When the fragmentation of surface-bound Mo(HF)N into surface-bound MoN and HF on the (001) face of beta-Mo$_2$N terminated by molybdenum and nitrogen is calculated with harmonic transition-state theory on r2SCAN+rVV10//rev-vdW-DF2 (remark: the same calculation in rev-vdW-DF2 missed its lab check on barriers), the log10(k$_f$/s⁻¹) at 200 °C is 8.9, the log10(k$_f$/s⁻¹) at 300 °C is 9.6, the log10(k$_f$/s⁻¹) at 400 °C is 10.1 and the log10(k$_{rev}$/s⁻¹) at 300 °C, per site at unit coverages is 12.5.

When cyclo[CH(SiCl$_2$)CHCHCHCH]* -> cyclo[CH(SiCl)CHCHCHCH]* + Cl* on Si-terminated CoSi$_2$(111) is calculated with harmonic transition-state theory on r2SCAN+rVV10//rev-vdW-DF2 (remark: the same calculation in rev-vdW-DF2 missed its lab check on barriers), the log10(k$_f$/s⁻¹) at 200 °C is 8.5, the log10(k$_f$/s⁻¹) at 300 °C is 9.4, the log10(k$_f$/s⁻¹) at 400 °C is 9.9 and the log10(k$_{rev}$/s⁻¹) at 300 °C, per site at unit coverages is 9.7.

When the reaction Ta((CH3)3CN)(N(CH3)2)2(NH3)* → Ta((CH3)3CN)(HN(CH3)2)(N(CH3)2)(NH2)* on N-terminated ε-TaN(10-11) is calculated with harmonic transition-state theory on optB88-vdW//rev-vdW-DF2 (remark: the same calculation in rev-vdW-DF2 missed its lab check on barriers), the log10(k$_f$/s⁻¹) at 200 °C is 6.3, the log10(k$_f$/s⁻¹) at 300 °C is 7.5, the log10(k$_f$/s⁻¹) at 400 °C is 8.3 and the log10 of the reverse rate constant in s⁻¹ at 300 °C is 5.4.

We ran harmonic transition-state theory on optB88-vdW//rev-vdW-DF2 on the reaction Al(CH3CH(CH2)CH3)2* + CuCl* → Al(CH3CH(CH2)CH3)2Cl* + Cu* on Al-terminated θ-CuAl2(001) (remark: the same calculation in rev-vdW-DF2 missed its lab check on barriers; the saddle has no imaginary mode on a rigid slab; the surface itself rearranges) and found that its 200 °C forward rate constant per site at unit coverages, log10(k/s⁻¹) is 6.6, its 300 °C forward rate constant per site at unit coverages, log10(k/s⁻¹) is 7.5 and its 400 °C forward rate constant per site at unit coverages, log10(k/s⁻¹) is 8.1.

When the SiH$_3$F_ads → SiH$_3$_ads + F_ads step on the Ru/Si-terminated surface of CsCl-type RuSi(110) is calculated with harmonic transition-state theory on r2SCAN+rVV10//rev-vdW-DF2 (remark: the same calculation in rev-vdW-DF2 missed its lab check on barriers; it probably has a faster way to split), the log10(k$_f$/s⁻¹) at 200 °C is 0.7, the log10(k$_f$/s⁻¹) at 300 °C is 2.8, the log10(k$_f$/s⁻¹) at 400 °C is 4.3, the log10(k$_{rev}$/s⁻¹) at 300 °C, per site at unit coverages is 9.4 and the log10 of the reactive sticking probability at 300 °C is 0.0.

When the reaction AlH3Br* + TaBr4* → TaHBr4* + AlH2Br* on Al-terminated Al3Ta(110) is calculated with harmonic transition-state theory on r2SCAN+rVV10//rev-vdW-DF2 (remark: the same calculation in rev-vdW-DF2 missed its lab check on barriers), the 200 °C forward rate constant per site at unit coverages, log10(k/s⁻¹) is 2.2, the 300 °C forward rate constant per site at unit coverages, log10(k/s⁻¹) is 4.1, the 400 °C forward rate constant per site at unit coverages, log10(k/s⁻¹) is 5.5 and the log10(k$_{rev}$/s⁻¹) at 300 °C, per site at unit coverages is 5.1.

When the reaction MoH2(Cp)* → MoH2* + (Cp)* on Mo(321) is calculated with harmonic transition-state theory on rev-vdW-DF2 (remark: this method missed its lab check on barriers; the barrier may be far too high, as the path may not begin at the reactant's lowest pose; DFT didn't follow the whole path), the log10(k$_f$/s⁻¹) at 200 °C is -0.3, the log10(k$_f$/s⁻¹) at 300 °C is 2.3, the log10(k$_f$/s⁻¹) at 400 °C is 4.1 and the log10(k$_{rev}$/s⁻¹) at 300 °C, per site at unit coverages is 0.7.

When the reaction Al(CH3CH(CH2)CH3)3I* → Al(CH3CH(CH2)CH3)2I* + CH3CH(CH2)CH3* on Al-terminated γ-TiAl(110) is calculated with harmonic transition-state theory on optB88-vdW//rev-vdW-DF2 (remark: the same calculation in rev-vdW-DF2 missed its lab check on barriers), the log10(k$_f$/s⁻¹) at 200 °C is 7.7, the log10(k$_f$/s⁻¹) at 300 °C is 8.6, the log10(k$_f$/s⁻¹) at 400 °C is 9.1 and the log10(k$_{rev}$/s⁻¹) at 300 °C, per site at unit coverages is 7.0.

We ran harmonic transition-state theory on r2SCAN+rVV10//rev-vdW-DF2 on loss of a C atom from CH$_3$C* to the Cu(111) surface, leaving CH$_3$* + C* (remark: the same calculation in rev-vdW-DF2 missed its lab check on barriers) and found that its log10(k$_f$/s⁻¹) at 200 °C is -11.2, its log10(k$_f$/s⁻¹) at 300 °C is -6.9, its log10(k$_f$/s⁻¹) at 400 °C is -4.0 and its log10(k$_{rev}$/s⁻¹) at 300 °C, per site at unit coverages is 7.1.

When the reaction Al(CH3)F2* → AlF2* + CH3* on Al/Co-terminated CoAl(110) is calculated with harmonic transition-state theory on RPBE//rev-vdW-DF2 (remark: no saddle, as the path falls straight to the products), the log10(k$_f$/s⁻¹) at 200 °C is 8.2, the log10(k$_f$/s⁻¹) at 300 °C is 8.8, the log10(k$_f$/s⁻¹) at 400 °C is 9.3, the log10(k$_{rev}$/s⁻¹) at 300 °C, per site at unit coverages is 7.7 and the log10 of the reactive sticking probability at 300 °C is -0.9.

When the elementary step HF* → F* + H* on C49-TiSi$_2$(021) with Si termination (cell axes a < c < b) is calculated with harmonic transition-state theory on r2SCAN+rVV10//rev-vdW-DF2 (remark: the same calculation in rev-vdW-DF2 missed its lab check on barriers), the log10(k$_f$/s⁻¹) at 200 °C is 12.5, the log10(k$_f$/s⁻¹) at 300 °C is 12.3, the log10(k$_f$/s⁻¹) at 400 °C is 12.2, the log10(k$_{rev}$/s⁻¹) at 300 °C, per site at unit coverages is -1.7 and the log10 of the reactive sticking probability at 300 °C is -0.1.

When the reaction CFC(O)O* → CC(O)O* + F* on Ru(0001) is calculated with harmonic transition-state theory on r2SCAN+rVV10//rev-vdW-DF2 (remark: the same calculation in rev-vdW-DF2 missed its lab check on barriers), the log10(k$_f$/s⁻¹) at 200 °C is 9.6, the log10(k$_f$/s⁻¹) at 300 °C is 10.2, the log10(k$_f$/s⁻¹) at 400 °C is 10.7 and the log10(k$_{rev}$/s⁻¹) at 300 °C, per site at unit coverages is -0.2.

We ran harmonic transition-state theory on rev-vdW-DF2 on chlorine-assisted abstraction NH$_3$* + Cl* → NH$_2$* + HCl* on Rh(111) precovered with 4.0 Cl per nm² (1.01 nm² of surface per periodic cell) (remark: this method missed its lab check on clean surfaces' barriers; only an estimate, as no saddle converged) and found that its 200 °C forward rate constant per site at unit coverages, log10(k/s⁻¹) is -3.3, its 300 °C forward rate constant per site at unit coverages, log10(k/s⁻¹) is -0.5 and its 400 °C forward rate constant per site at unit coverages, log10(k/s⁻¹) is 1.5.

When Al(C$_2$H$_5$)F$_2$(ads) → Al(C$_2$H$_5$)F(ads) + F(ads) on RhAl(110) with mixed Al/Rh termination is calculated with harmonic transition-state theory on r2SCAN+rVV10//rev-vdW-DF2 (remark: the same calculation in rev-vdW-DF2 missed its lab check on barriers), the log10(k$_f$/s⁻¹) at 200 °C is 5.9, the log10(k$_f$/s⁻¹) at 300 °C is 7.2, the log10(k$_f$/s⁻¹) at 400 °C is 8.2, the log10(k$_{rev}$/s⁻¹) at 300 °C, per site at unit coverages is 11.5 and the log10 of the reactive sticking probability at 300 °C is 0.0.

When the reaction MoH2Cp2* → MoHCp2* + H* on Si-terminated tetragonal MoSi2(112) is calculated with harmonic transition-state theory on RPBE//rev-vdW-DF2, the log10(k$_f$/s⁻¹) at 200 °C is 7.6, the log10(k$_f$/s⁻¹) at 300 °C is 8.5, the log10(k$_f$/s⁻¹) at 400 °C is 9.2, the log10(k$_{rev}$/s⁻¹) at 300 °C, per site at unit coverages is 4.4 and the log10 of the reactive sticking probability at 300 °C is -8.6.

We ran harmonic transition-state theory on optB88-vdW//rev-vdW-DF2 on the reaction Al(Cp)* → Al* + (Cp)* on Al-terminated RuAl(100) (remark: the same calculation in rev-vdW-DF2 missed its lab check on barriers; DFT didn't follow the whole path) and found that its log10(k$_f$/s⁻¹) at 200 °C is 9.3, its log10(k$_f$/s⁻¹) at 300 °C is 9.8, its log10(k$_f$/s⁻¹) at 400 °C is 10.1, its log10(k$_{rev}$/s⁻¹) at 300 °C, per site at unit coverages is 6.9 and its log10 of the reactive sticking probability at 300 °C is 0.0.

When the SiCl dissociation step on Ni/Si-terminated NiSi(111) (SiCl(a) → Cl(a) + Si(a)) is calculated with harmonic transition-state theory on optB88-vdW//rev-vdW-DF2 (remark: the same calculation in rev-vdW-DF2 missed its lab check on barriers), the log10(k$_f$/s⁻¹) at 200 °C is 4.6, the log10(k$_f$/s⁻¹) at 300 °C is 5.9, the log10(k$_f$/s⁻¹) at 400 °C is 6.9 and the log10(k$_{rev}$/s⁻¹) at 300 °C, per site at unit coverages is 2.7.

We ran harmonic transition-state theory on rev-vdW-DF2 on cyclo[CH(SiH$_3$)CHCHCHCH]* → cyclo[CH(SiH$_2$)CHCHCHCH]* + H* on the Sc/Si-terminated ScSi(010) surface (axes c < a < b) (remark: this method missed its lab check on barriers; the program warned about an electronic state) and found that its log10(k$_f$/s⁻¹) at 200 °C is 10.5, its log10(k$_f$/s⁻¹) at 300 °C is 11.1, its log10(k$_f$/s⁻¹) at 400 °C is 11.5, its log10(k$_{rev}$/s⁻¹) at 300 °C, per site at unit coverages is 9.3 and its log10 of the reactive sticking probability at 300 °C is 0.0.

We ran harmonic transition-state theory on RPBE//rev-vdW-DF2 on Hf(NH$_2$)Cl$_4$(ads) → Hf(NH)Cl$_4$(ads) + H(ads) on HfN(100) with mixed Hf/N termination (remark: the program warned about an electronic state) and found that its log10(k$_f$/s⁻¹) at 200 °C is -1.1, its log10(k$_f$/s⁻¹) at 300 °C is 1.3, its log10(k$_f$/s⁻¹) at 400 °C is 3.0 and its log10(k$_{rev}$/s⁻¹) at 300 °C, per site at unit coverages is -3.4.

When the fragmentation of adsorbed CH$_2$CCH into CH$_2$ and CHC adspecies on Si-terminated NiSi$_2$(111) is calculated with harmonic transition-state theory on rev-vdW-DF2 (remark: this method missed its lab check on barriers), the log10(k$_f$/s⁻¹) at 200 °C is -8.2, the log10(k$_f$/s⁻¹) at 300 °C is -4.3, the log10(k$_f$/s⁻¹) at 400 °C is -1.5 and the log10(k$_{rev}$/s⁻¹) at 300 °C, per site at unit coverages is 4.2.

We ran harmonic transition-state theory on rev-vdW-DF2 on the reaction W(C2H4)Cl4* → WCl4* + C2H4* on W(110) (remark: this method missed its lab check on barriers) and found that its log10(k$_f$/s⁻¹) at 200 °C is 6.1, its log10(k$_f$/s⁻¹) at 300 °C is 7.3, its log10(k$_f$/s⁻¹) at 400 °C is 8.2 and its log10(k$_{rev}$/s⁻¹) at 300 °C, per site at unit coverages is 3.4.

We ran harmonic transition-state theory on RPBE//rev-vdW-DF2 on SiI + H → HI + Si (all species adsorbed on Ni-terminated δ-Ni$_2$Si(100), indexed with b < a < c) (remark: a bond is so stretched that an adsorbate may be little more than its pieces; a lower path, on which other bonds change too, may exist) and found that its 200 °C forward rate constant per site at unit coverages, log10(k/s⁻¹) is 0.1, its 300 °C forward rate constant per site at unit coverages, log10(k/s⁻¹) is 2.3 and its 400 °C forward rate constant per site at unit coverages, log10(k/s⁻¹) is 3.9.

When the reaction C2* → 2 C* on Si-terminated TiSi(210) (axes b < c < a) is calculated with harmonic transition-state theory on r2SCAN+rVV10//rev-vdW-DF2 (remark: the same calculation in rev-vdW-DF2 missed its lab check on barriers; the surface itself rearranges; only an estimate, as no saddle converged), the log10(k$_f$/s⁻¹) at 200 °C is -4.9, the log10(k$_f$/s⁻¹) at 300 °C is -1.7, the log10(k$_f$/s⁻¹) at 400 °C is 0.6 and the log10(k$_{rev}$/s⁻¹) at 300 °C, per site at unit coverages is 7.2.

When cyclo[CH$_2$CH$_2$CH$_2$CH$_2$CH$_2$CH$_2$]* -> cyclo[CH$_2$CH$_2$CH$_2$CH$_2$CH$_2$CH]* + H* on Si-terminated Mo$_5$Si$_3$(110) is calculated with harmonic transition-state theory on RPBE//rev-vdW-DF2 (remark: no saddle was found on the path; the reactant is unbound in this method, so this means little), the log10(k$_f$/s⁻¹) at 200 °C is -0.7, the log10(k$_f$/s⁻¹) at 300 °C is 1.6 and the log10(k$_f$/s⁻¹) at 400 °C is 3.2.

When the reaction Ir(C2H4)(Cp)* → Ir(C2H4)* + (Cp)* on Si-terminated IrSi(011) (axes b < a < c) is calculated with harmonic transition-state theory on r2SCAN+rVV10//rev-vdW-DF2 (remark: the same calculation in rev-vdW-DF2 missed its lab check on barriers), the log10(k$_f$/s⁻¹) at 200 °C is 7.1, the log10(k$_f$/s⁻¹) at 300 °C is 8.1, the log10(k$_f$/s⁻¹) at 400 °C is 8.8 and the log10(k$_{rev}$/s⁻¹) at 300 °C, per site at unit coverages is 6.7.

When the reaction SiH2Cl* → SiHCl* + H* on Si-terminated Mo3Si(110) is calculated with harmonic transition-state theory on RPBE//rev-vdW-DF2, the log10(k$_f$/s⁻¹) at 200 °C is 11.6, the log10(k$_f$/s⁻¹) at 300 °C is 11.9, the log10(k$_f$/s⁻¹) at 400 °C is 12.1 and the log10(k$_{rev}$/s⁻¹) at 300 °C, per site at unit coverages is 13.1.

We ran harmonic transition-state theory on RPBE//rev-vdW-DF2 on the reaction tmeda* → CH3N(CH3)CH2CHN(CH3)CH3* + H* on Co(0001) (tmeda: tetramethylethylenediamine) (remark: the reactant is unbound in this method, so this means little) and found that its log10(k$_f$/s⁻¹) at 200 °C is 9.2, its log10(k$_f$/s⁻¹) at 300 °C is 10.1 and its log10(k$_f$/s⁻¹) at 400 °C is 10.7.

When BH$_2$* → BH* + H* on Ir(211) is calculated with harmonic transition-state theory on optB88-vdW//rev-vdW-DF2 (remark: the same calculation in rev-vdW-DF2 missed its lab check on barriers), the log10(k$_f$/s⁻¹) at 200 °C is 13.0, the log10(k$_f$/s⁻¹) at 300 °C is 13.1, the log10(k$_f$/s⁻¹) at 400 °C is 13.1 and the log10(k$_{rev}$/s⁻¹) at 300 °C, per site at unit coverages is 5.6.

When Cl atom transfer from adsorbed Al(CH$_3$)$_2$Cl$_2$ to the Al-terminated Al$_3$Ti(110) surface, leaving Al(CH$_3$)$_2$Cl* is calculated with harmonic transition-state theory on r2SCAN+rVV10//rev-vdW-DF2 (remark: the same calculation in rev-vdW-DF2 missed its lab check on barriers; the saddle is mainly another motion than the bond's breaking), the log10(k$_f$/s⁻¹) at 200 °C is 7.1, the log10(k$_f$/s⁻¹) at 300 °C is 8.1 and the log10(k$_f$/s⁻¹) at 400 °C is 8.7.

We ran harmonic transition-state theory on optB88-vdW//rev-vdW-DF2 on the reaction BN* → B* + N* on Al/Ir-terminated IrAl(110) (remark: the same calculation in rev-vdW-DF2 missed its lab check on barriers) and found that its log10(k$_f$/s⁻¹) at 200 °C is -4.1, its log10(k$_f$/s⁻¹) at 300 °C is -1.1, its log10(k$_f$/s⁻¹) at 400 °C is 1.0 and its log10(k$_{rev}$/s⁻¹) at 300 °C, per site at unit coverages is 4.4.

We ran harmonic transition-state theory on optB88-vdW//rev-vdW-DF2 on loss of one Cl atom from adsorbed WOCl$_2$ to the surface, forming WOCl* and Cl*, on Si-terminated WSi$_2$(112) in the tetragonal phase (remark: the same calculation in rev-vdW-DF2 missed its lab check on barriers) and found that its log10(k$_f$/s⁻¹) at 200 °C is 12.0, its log10(k$_f$/s⁻¹) at 300 °C is 12.1, its log10(k$_f$/s⁻¹) at 400 °C is 12.2 and its log10(k$_{rev}$/s⁻¹) at 300 °C, per site at unit coverages is 2.7.

When the reaction Si3H8* + Cl* → SiH3SiH2SiH2* + HCl* on Si-terminated ZrSi2(021) (axes c < a < b) is calculated with harmonic transition-state theory on RPBE//rev-vdW-DF2 (remark: a pose with a barely broken bond is lower; a lower minimum lies just before the saddle; probably too high; only an estimate, as no saddle converged; further bonds break past the saddle), the 200 °C forward rate constant per site at unit coverages, log10(k/s⁻¹) is 5.8, the 300 °C forward rate constant per site at unit coverages, log10(k/s⁻¹) is 7.2 and the 400 °C forward rate constant per site at unit coverages, log10(k/s⁻¹) is 8.2.